Relaxed structures from a DFT study of these cases:
- an O vacancy with added F near the interface of SiO2 on relaxed Si0.25Ge0.75(001)
- an O vacancy near the interface of SiO2 on relaxed Si0.25Ge0.75(001)

They can include metastable forms and reference structures, such as a clean host or a free molecule. Learned potentials proposed many of the starting structures, and made any amorphous part.

A periodic cell (FGe70H4O71Si66, charge -1), relaxed in HSE06:
212
Lattice="11.2212 0 0 0 11.2212 0 0.0683 0.5976 30.4881" pbc="T T T"
O 10.593 5.533 0.106
O 11.15 0.382 0.346
Ge 6.652 1.163 0.482
Ge 1.663 7.431 0.462
O 5.321 9.307 0.508
O 3.545 11.148 0.456
Si 4.789 4.809 0.717
Si 6.659 6.383 0.724
Si 10.092 10.43 0.788
Si 0.956 1.559 0.855
Si 9.618 4.503 0.893
Si 5.878 8.369 1.728
Si 2.749 0.415 1.83
Ge 5.685 2.938 1.928
Ge 2.904 5.825 1.858
Ge 0.107 8.683 1.924
Ge 8.345 0.205 2.017
Ge 11.016 3.064 2.165
Ge 8.31 5.783 2.317
Ge 4.19 1.618 3.332
Ge 1.471 4.424 3.336
Ge 4.307 7.259 3.285
Ge 7.072 9.821 3.313
Ge 1.59 10.044 3.304
Ge 9.885 7.301 3.398
Ge 9.697 1.593 3.542
Ge 7.038 4.197 3.579
Ge 0.059 0.148 4.746
Ge 5.617 0.096 4.675
Si 2.938 8.641 4.731
Si 2.856 3.026 4.755
Ge 0.056 5.816 4.765
Ge 5.598 5.751 4.784
Si 8.511 8.629 4.817
Si 8.452 2.958 5.002
Ge 1.473 1.607 6.126
Ge 1.507 7.243 6.116
Ge 7.104 7.175 6.13
Si 4.266 9.983 6.141
Ge 7.019 1.496 6.191
Si 4.211 4.373 6.171
Si 9.898 4.4 6.188
Si 9.892 9.989 6.168
Ge 2.896 0.172 7.534
Ge 5.681 8.608 7.521
Ge 0.075 3.008 7.553
Ge 5.628 2.974 7.554
Ge 2.866 5.793 7.552
Ge 8.512 5.782 7.571
Ge 0.075 8.614 7.558
Ge 8.508 11.363 7.571
Ge 4.258 1.584 9.012
Ge 9.899 1.592 8.974
Ge 7.112 4.344 8.972
Ge 1.495 4.372 8.992
Ge 4.283 7.209 8.96
Ge 9.898 7.203 9.004
Ge 1.516 9.984 8.993
Ge 7.11 9.958 8.984
Si 2.903 3.011 10.387
Si 8.543 2.988 10.368
Ge 0.079 5.758 10.407
Ge 5.679 5.77 10.358
Si 2.931 8.599 10.381
Si 8.501 8.6 10.377
Ge 0.095 11.4 10.393
Ge 5.708 11.383 10.397
Si 4.283 4.383 11.74
Si 9.886 9.976 11.704
Ge 1.537 1.621 11.789
Ge 7.165 1.61 11.768
Si 9.906 4.337 11.764
Ge 1.556 7.168 11.767
Ge 7.103 7.194 11.755
Si 4.316 9.962 11.752
Ge 5.723 3.064 13.116
Ge 8.512 5.739 13.114
Ge 0.052 8.578 13.056
Ge 2.991 11.397 13.138
Ge 0.117 3.029 13.214
Ge 2.956 5.736 13.223
Ge 5.673 8.579 13.193
Ge 8.58 11.376 13.151
Ge 1.492 9.963 14.416
Ge 9.938 7.117 14.5
Ge 4.432 1.614 14.554
Ge 9.945 1.593 14.607
Ge 7.082 4.454 14.618
Ge 7.185 9.942 14.551
Ge 1.572 4.351 14.723
Ge 4.295 7.176 14.7
Si 8.494 3.009 15.891
Si 8.614 8.549 15.881
Si 2.768 8.6 15.917
Si 3.031 2.892 16.048
Ge 0.206 11.372 15.951
Ge 5.862 11.392 15.966
Ge 0.122 5.846 16.064
Ge 5.794 5.903 16.198
Ge 3.887 10.384 17.002
Si 2.178 0.886 17.123
Si 10.405 9.532 17.07
Si 0.921 7.852 17.237
Si 7.297 1.591 17.316
Ge 9.856 4.337 17.331
Si 4.429 4.3 17.412
Si 7.398 7.324 17.494
H 10.773 3.33 18.043
O 8.539 0.923 18.191
O 3.386 5.145 18.401
O 6.69 8.418 18.534
H 4.118 10.023 18.465
Si 5.708 2.691 18.642
O 9.946 9.947 18.598
O 2.017 0.819 18.778
Si 8.721 5.855 18.804
O 1.088 7.705 18.883
O 4.513 1.629 19.058
Si 9.067 11.104 19.312
O 0.925 5.2 19.45
O 9.953 6.668 19.54
Si 2.441 4.688 19.64
Si 3.043 1.649 19.727
O 2.391 3.104 19.716
O 7.684 5.261 19.818
Si 0.311 6.646 19.847
O 6.5 3.153 19.944
O 7.734 10.446 19.944
Si 6.755 9.165 19.968
O 10.014 0.601 20.426
O 5.273 9.663 20.428
Si 6.774 4.399 21.005
O 2.984 5.215 21.046
O 5.6 5.589 20.971
O 7.299 8.17 21.129
O 3.176 1.143 21.237
O 3.938 7.582 21.303
O 0.606 6.915 21.405
Si 4.233 6.026 21.652
Si 4.443 9.052 21.692
F 8.129 4.378 21.935
Si 10.563 11.468 21.916
O 3.162 9.928 22.105
O 0.947 11.459 22.142
O 10.049 9.962 22.177
O 5.945 3.545 22.251
Si 2.549 11.405 22.36
Si 6.953 8.161 22.71
O 5.527 8.924 22.913
O 9.919 1.27 22.976
Si 0.38 6.678 22.98
O 6.884 6.645 23.222
O 4.142 5.848 23.261
O 10.928 5.26 23.371
O 10.511 7.74 23.465
Si 9.691 9.097 23.481
O 8.096 8.911 23.554
Si 6.295 3.12 23.727
O 3.01 0.631 23.845
O 1.765 6.84 23.802
O 7.577 2.132 23.866
Si 9.116 1.92 24.215
O 5.08 2.227 24.288
Si 3.114 6.222 24.44
O 9.772 3.319 24.615
Si 7.106 5.924 24.65
O 6.475 4.442 24.686
Si 10.04 4.888 24.672
O 10.152 9.826 24.812
O 8.699 5.769 24.868
Si 3.965 1.325 24.957
O 2.818 4.888 25.298
O 3.805 7.312 25.423
O 9.26 0.955 25.519
O 6.424 6.938 25.747
O 3.041 2.318 25.842
O 10.925 5.16 26.001
Si 10.121 10.901 25.972
O 4.661 11.48 25.973
O 0.456 11.256 26.245
Si 3.184 3.809 26.427
Si 5.056 7.511 26.431
O 5.044 9.065 26.911
O 4.637 4.074 27.091
Si 4.376 10.512 27.238
O 9.5 10.213 27.31
O 2.76 10.449 27.375
Si 10.701 5.109 27.582
Si 1.342 11.171 27.589
O 2.175 3.932 27.668
O 4.873 6.616 27.772
O 9.198 5.594 27.959
O 1.44 1.448 28.135
O 10.943 3.605 28.186
Si 5.192 5.091 28.21
O 0.531 6.162 28.242
O 6.771 4.754 28.337
Si 1.195 2.985 28.504
Si 10.218 9.76 28.681
O 0.542 10.252 28.653
O 4.938 11.09 28.671
O 10.269 8.178 28.956
Si 8.036 5.435 29.06
Si 0.142 7.098 29.504
H 7.407 2.311 29.724
O 4.516 4.905 29.67
O 7.499 6.833 29.73
O 9.451 10.474 29.909
O 1.524 3.066 30.079
O 8.639 4.493 30.257
Si 5.048 11.324 30.289
H 2.739 9.033 30.394
